{"compound": "Zr5Zn2Sn", "space_group": "Fmmm", "method": "DFT-LDA", "DOS within ~0.4 eV of EF [states/eV per atom]": 1.340}
{"compound": "Sc2ZrGaN", "space_group": "P4/mmm", "method": "r2SCAN meta-GGA", "DOS within ~0.4 eV of EF [states/eV per atom]": 0.497}
{"compound": "ordered PbSe0.75Te0.25", "space_group": "P2_1/m", "system": "(1 0 0) surface plane, 10.1-Å-thick slab", "method": "HSE06 hybrid DFT", "remark": "doubtful: the cells may differ in a second way, such as a distortion that only some of them made, so their differences needn't come from the stated change", "calculated band gap Eg [eV]": 1.59}
{"compound": "AgCu9", "space_group": "P4/mmm", "method": "HSE06 hybrid DFT", "remark": "doubtful: it includes the strain energy of another functional's geometry", "ΔHf [eV/atom]": 0.04}
{"compound": "LaCuNiGe2", "space_group": "P4/nmm", "method": "MACE-MPA-0 (machine-learned potential)", "arithmetic mean of the Voigt and Reuss shear moduli [GPa]": 47.00, "aggregate Young's modulus Y (VRH) [GPa]": 120.3, "c11 [GPa]": 157.9, "c12 [GPa]": 40.91, "c13 [GPa]": 67.78, "c33 [GPa]": 151.4}
{"compound": "ScIrGa2", "space_group": "Cmcm", "system": "(1 1 0) surface plane, 7.7-Å-thick slab", "method": "HSE06 hybrid DFT", "electron work function [eV]": 3.53}
{"compound": "Co2NiCu5", "space_group": "Pmm2", "system": "neutral copper-on-nickel antisite (Cu_Ni), relative to the pure elements, supercell of 32 atoms", "method": "MACE-MPA-0 (machine-learned potential)", "E_form [eV]": -0.05}
{"compound": "Cd2HgMgTe4", "space_group": "P1", "method": "GGA-PBEsol", "volume per atom [Å3/atom]": 34.1}
{"compound": "Cr2GaC MAX phase", "space_group": "P6_3/mmc", "system": "lead on the gallium site (Pb_Ga), 1 of 8 replaced", "method": "HSE06 hybrid DFT", "remark": "doubtful: the cells may be in different spin or electronic states, so their differences needn't come from the stated change", "substitutional energy [eV]": -8.75}
{"compound": "Pb5CdS6", "space_group": "P-3m1", "system": "(10-10) surface, 3.6 Å film", "method": "DFT-LDA", "ionization energy [eV]": 4.84}
{"compound": "AgZnInTe3", "space_group": "Cm", "method": "GGA-PBEsol", "volume per atom [Å3/atom]": 31.0}
{"compound": "HfFeAl5", "space_group": "P4/mmm", "system": "molybdenum on the iron site (Mo_Fe), 1 of 4 replaced", "method": "r2SCAN meta-GGA", "a [Å]": 4.138, "unit-cell edge length c [Å]": 6.669, "doped-site bond distance d_avg, averaged over the 8 nearest neighbours [Å]": 2.516, "ΔV/V (per-atom volumes) [%]": 2.835}
{"compound": "Li4SSe", "space_group": "P4/mmm", "system": "N substituting for S, 1 in 4", "method": "DFT-LDA", "net spin magnetic moment per cell [μB]": 1, "maximum local spin moment [μB]": 0.468}
{"compound": "Ga2SnI6", "space_group": "R3", "method": "rVV10", "volume per atom [Å3/atom]": 40.1}
{"compound": "CrNi7", "space_group": "P-6m2", "method": "GGA-PBEsol", "DOS within ~0.4 eV of EF [states/eV per atom]": 1.796, "spin polarization P close to the Fermi level [%]": 3.77, "maximum local spin moment [μB]": 1.089}
{"compound": "Ru6Pt", "space_group": "R-3m", "system": "(11-20) surface plane, 6.7-Å-thick slab", "method": "HSE06 hybrid DFT", "calculated band gap Eg [eV]": 0.00}